Computed values

Task: estimate the ωB97X-D3(BJ) result for the transition state for gas-phase oxidative addition of CH3CH2I to Pt(CH3)2 to give Pt(C2H5)(CH3)2I (singlet path).
Answer: breaking carbon–iodine bond distance 2.53 angstrom, Mayer bond order for the C-I bond being cleaved 0.54, d(Pt–C) of the forming bond 2.05 angstrom, MBO of the forming Pt–C bond 0.63, d(Pt–I) of the forming bond 2.66 angstrom and MBO of the forming Pt–I bond 0.56

Task: estimate the ωB97X-D3(BJ) result for the gas-phase oxidative addition Ru(PhEt) + CH3CH2I → Ru(C2H5)(PhEt)I (PhEt: ethylbenzene).
Answer: d(C–I) of the broken bond in the product 3.28 angstrom, Mayer bond order of the broken C-I bond in the product 0.00, newly formed Ru–C bond distance in the product 2.05 angstrom, Ru–C Mayer bond order in the product (new bond) 0.92, newly formed Ru–I bond distance in the product 2.66 angstrom and Ru–I Mayer bond order in the product (new bond) 0.85